Calculated properties

Al5W2Ti (#123) (+1% [110] uniaxial strain) was studied in PBEsol, where its near-Fermi-level density of states (DOS, window half-width ≈ 0.2 eV) equals 0.639 states/eV per atom, its strain energy per atom equals 1.195 meV atom⁻¹ and its longitudinal stress in uniaxial tension (+) or compression (−) equals 2.389 GPa.
Within HSE06, Ni5Pt3Ge3Si5 (#8) (3 GPa) is found to have a calculated bandgap of 0.00 eV.
Within r2SCAN, Fe4PtZr5 (#123) (FM ordering) is found to have a near-Fermi-level density of states (DOS, window half-width ≈ 0.4 eV) of 0.697 states/eV per atom, a spin polarisation in the vicinity of the Fermi level of 1.64 % and a maximum spin magnetic moment on a single atom of 1.491 μ_B.
Within rMS-RPBEl, Ba3EuTi4O10 (I4/mmm) is found to have a magnetic moment of 0.42 Bohr magnetons per atom.
Within r²SCAN+D3(BJ), C10H12As2O4 (#2) is found to have a density ρ of 1.914 g/cc, an average distance from each atom to its closest neighbor of 1.234 Å, an a of 5.665 Å, a cell parameter along the b axis of 6.582 Å and an average As-site bond length (2 nearest neighbors) of 1.511 Å.
Within PBEsol, 9R Li is found to have a near-Fermi-level density of states (DOS, window half-width ≈ 0.2 eV) of 0.492 states/eV per atom, a Fermi-surface average of vF of 7.686 10⁵ m/s, a structural energy difference ΔE relative to the bcc phase of -3.03 meV atom⁻¹, a νH of 0.350, a longitudinal sound speed in the polycrystalline material of 5.880 km/s and a shear sound speed (polycrystalline) of 2.825 km/s. As measured, Li (Im-3m) has a longitudinal speed of sound of 6030 m/s, or 6.03 km/s and a transverse speed of sound of 2820 m/s (at 12 MHz). As measured, Li (bcc, Im-3m) has a Poisson's ratio of 0.36.
FeTiSe2F2 (#6) was studied in rev-vdW-DF2, where its average Ti-site bond length (3 nearest neighbors) equals 1.996 Å.
Al6AsP5 (#8) was studied in LDA, where its calculated smallest direct gap equals 1.658 eV.
Mo4TaCo (#65) (lattice fixed to that of TiTaMo4) was studied in rMS-RPBEl, where its near-Fermi-level density of states (DOS, window half-width ≈ 0.2 eV) equals 0.893 states/eV per atom, its spin polarisation in the vicinity of the Fermi level equals 15.13 % and its maximum spin magnetic moment on a single atom equals 1.808 μ_B.
Within r2SCAN, Nb3TiSi2Sn2 (#187) is found to have an a of 3.630 Å, a lattice parameter c of 26.71 Å, a density ρ of 6.757 g/cc and an average distance from each atom to its closest neighbor of 2.593 Å.
Within HISS, V4O9 (#62) (+0.5% [010] uniaxial strain) is found to have a maximum spin magnetic moment on a single atom of 0.828 μ_B, a strain energy per atom of 0.254 meV atom⁻¹ and a longitudinal stress in uniaxial tension (+) or compression (−) of 1.472 GPa.
CaAuGa6 (P4/mmm) (at 5 GPa) was studied in r2SCAN, where its a equals 4.213 Å, its lattice parameter c equals 8.218 Å, its density ρ equals 7.460 g/cc, its average distance from each atom to its closest neighbor equals 2.590 Å, its shortest Ca–X distance (X in the first shell) equals 3.211 Å and its distance from Ca to its farthest first-shell neighbor equals 3.348 Å.
Within MACE-MPA-0 (machine-learned potential), In2ZnPdIr2Hf3 (#38) is found to have a lowest Γ-point phonon frequency excluding acoustic modes (imaginary reported as negative) of 66.05 cm-1.
Within LDA, Pt7Co (#139) is found to have a magnetic moment of 0.41 Bohr magnetons per atom.
Within r²SCAN+rVV10, GaMg5Mn2 (#55) is found to have a formation enthalpy of 0.01 eV per atom.
Within HSE06, AlCr2N (#194) (remark: doubtful) is found to have a volume of 12.3 Å^3/atom.